First-principles data

Calculations on the reaction [C5H7O2]* + Mo(NtBu)2(NMe2)2 → NMe2* + [C5H7O2]Mo(NtBu)2(NMe2) (Mo(NtBu)2(NMe2)2 = bis(tert-butylimido)bis(dimethylamido)molybdenum) at a full inhibitor layer of acetylacetone (enol) (bound by Hacac + OH* → C5H7O2* + H2O; 3.6 per nm²) on amorphous Al₂O₃ with 7.2 OH/nm² (A = 1.11 nm², P = 10 Pa) with transition-state theory on optB88-vdW//r2SCAN+rVV10 (remark: not checked against measurements; a lower path may exist; crowded by its periodic images; from a constrained structure, not a true saddle; one patch of a glass that a learned potential made; the slab has a lower form; with estimated vibrations) yield a log10 of the rate constant from the adsorbed state in s⁻¹ at 250 °C of -50.0.
With transition-state theory on optB88-vdW//r2SCAN+rVV10, we obtain for the reaction [C2H3O2]* + Hf(NEtMe)4 → NEtMe* + [C2H3O2]Hf(NEtMe)3* (Hf(NEtMe)4 = tetrakis(ethylmethylamido)hafnium) at a full inhibitor layer of acetic acid (bound by AcOH → C2H3O2* + ½ H2; 7.4 per nm²), less one molecule per cell, on clean (110) surface of tungsten (A = 1.48 nm², P = 10 Pa) (remark: not checked against measurements; from a constrained structure, not a true saddle; with estimated vibrations) a log10 of the rate constant from the adsorbed state in s⁻¹ at 250 °C of -32.2.